Calculated properties

initially bare amorphous Al2O3, after replacing 2.7 O per nm² by 2 F each, 1.11 nm² cell
functional: r²SCAN+rVV10
remark: a rebuilt layer, which a real surface needn't reach; from a provisional projection; one patch of a glass that a learned potential made; the slab may be too thin
mean F-Al ICOHP for added F bonded to 2 Al: -4.73 eV
mean ICOBI per F–Al bond, added F with 2 Al neighbors: 0.35